{"formula": "TiB", "sg": "Cmcm", "case": "no spin", "xc": "DFT-r2SCAN", "density [g cm⁻³]": 4.60, "E_coh [eV per atom]": 6.33, "density of states at the Fermi energy [per eV per atom]": 0.464, "measured": "TiB (Pnma): density 4.57 g/cm³, cohesive energy 279 kcal/mol, or 6.05 eV per atom (298 K)"}
{"formula": "V₃GaFe₂O₁₂ (011̄)", "sg": "P1̄", "xc": "r2SCAN+U", "valence band maximum below the vacuum level [eV]": 7.37}
{"formula": "ThAl4C4", "sg": "I4", "xc": "the study of doping limits (r2SCAN, against HSE06's band edges)", "E_C − E_F at the n-type doping limit [eV]": -1.25}
{"formula": "Bi₂Co₄FeMn₃", "sg": "I4/mmm", "xc": "DFT-r2SCAN", "enthalpy of formation [eV per atom]": -0.05}
{"formula": "Ti₂Sr₅O₉", "sg": "I4/mmm", "xc": "r2SCAN+U", "magnetization M [μB per atom]": 0.00}
{"formula": "BeGeAs₂", "sg": "Pca2₁", "case": "H in an interstitial position", "xc": "r2SCAN, against HSE06's band edges", "donor depth below E_c [eV]": 0.64, "trap depth of the deepest defect level, relative to the nearest band edge [eV]": 0.62, "E_A − E_V [eV]": 0.62, "formation energy of H_i⁺ at the VBM [eV]": 1.57}
{"formula": "Pd2AlO6", "sg": "Pbcn", "xc": "DFT-r2SCAN", "remark": "the magnetic order is undecided", "largest local moment [Bohr magnetons]": 0.26, "net magnetization [T]": 0.13, "Fermi-level spin polarization magnitude [%]": 88, "energy of the lowest non-ferromagnetic order relative to the ferromagnetic state [meV per magnetic atom]": 0.0}
{"formula": "V₄P₃S (101̄0)", "sg": "P6₃/mmc", "xc": "PET-MAD, on structures that it relaxed and DFT didn't", "remark": "on the PS side of (10−10), next to P and V", "activation energy for dissociative chemisorption of H₂(g) (ML potential energies and geometries) [eV]": 0.25, "activation energy for H₂* dissociation (ML potential energies and geometries) [eV]": 0.45, "H₂ dissociation TS energy from a machine-learning potential on structures it optimized [eV]": 0.25, "dissociative adsorption energy of H₂ with fragments on neighboring sites, relaxed and evaluated with a machine-learned potential [eV]": -0.45}
{"formula": "SnPbCa₂Si₂O₁₀", "sg": "P1̄", "xc": "B3LYP", "magnetization M [μB per atom]": 0.00}
{"formula": "CoAlO3", "sg": "P21/c", "xc": "DFT-HSE06", "calculated energy band gap [eV]": 3.81}
{"formula": "Sc₅Sb₂Te₂", "sg": "Cmce", "xc": "r2SCAN+rVV10", "elongation of the Wulff polyhedron": 1.02, "particle flatness (Wulff model)": 1.15, "fraction of the Wulff shape covered by the predominant {hkl} family [%]": 25, "average surface energy γ_avg of the Wulff particle [J/m2]": 0.96, "ΔE_f (5 nm particle) [eV per atom]": -0.919, "degree of sphericity of the equilibrium crystal habit": 0.95}
{"formula": "Hf₈N (100)", "sg": "Pnnm", "xc": "DFT-r2SCAN", "surface energy [J/m2]": 2.12}
{"formula": "Ca₄GeTe₂", "sg": "I4̄2d", "xc": "r2SCAN+rVV10", "density [g cm⁻³]": 4.02, "energy relative to competing phases [meV per atom]": 53, "E_coh [eV per atom]": 3.92}
{"formula": "Mg₂₄Tb₅", "sg": "I4̄3m", "case": "H in an interstitial position", "xc": "DFT-r2SCAN", "remark": "4f moments left out", "single-atom hydrogen binding energy in the host [eV]": 0.56, "relaxation volume of one H interstitial [Å^3]": 1.6, "change in the cell's net magnetic moment due to a single hydrogen interstitial [Bohr magnetons]": 0.00}
{"formula": "BeGeSi₂₉N₄₀ (100)", "sg": "P1", "xc": "DFT-r2SCAN", "surface energy [J/m2]": 2.56}
{"formula": "Li8Sr", "sg": "I4/mmm", "xc": "DFT-r2SCAN", "density [g cm⁻³]": 1.03, "energy relative to competing phases [meV per atom]": 46, "E_coh [eV per atom]": 1.56, "density of states at the Fermi energy [per eV per atom]": 0.55}
{"formula": "Cd4Te3Se", "sg": "Pmm2", "case": "interstitial Ag", "xc": "r2SCAN+rVV10", "remark": "may include the filling of a band", "single-atom silver binding energy in the host [eV]": -1.71}
{"formula": "CuNaKSi₄O₁₀", "sg": "P1̄", "xc": "DFT-HSE06", "calculated E_g^dir [eV]": 5.02}
{"formula": "Nb₈Al₇FeO₃₂", "sg": "Pm", "xc": "DFT-HSE06", "calculated energy band gap [eV]": 4.01}
{"formula": "PtLu₆Ge₂Si₇", "sg": "Pm", "case": "He in an interstitial position", "xc": "DFT-r2SCAN", "single-atom helium binding energy in the host [eV]": -1.33, "relaxation volume of one He interstitial [Å^3]": 7.5, "change in the cell's net magnetic moment due to a single helium interstitial [Bohr magnetons]": 0.00}
{"formula": "V5Mn2Ru", "sg": "P4/mmm", "case": "(112) surface", "xc": "DFT-r2SCAN", "work function Φ [eV]": 4.62}
{"formula": "Li2BiCu4O8", "sg": "P2/c", "xc": "DFT-r2SCAN", "shear modulus [GPa]": 20, "modulus of elasticity [GPa]": 55}
{"formula": "Nb₂NaKTe₄", "sg": "P2₁/m", "xc": "r2SCAN+rVV10", "cell volume per atom [Å³ per atom]": 26.6}
{"formula": "BaBeTe2", "sg": "I-42d", "xc": "r2SCAN+rVV10", "cell volume per atom [Å³ per atom]": 30.8}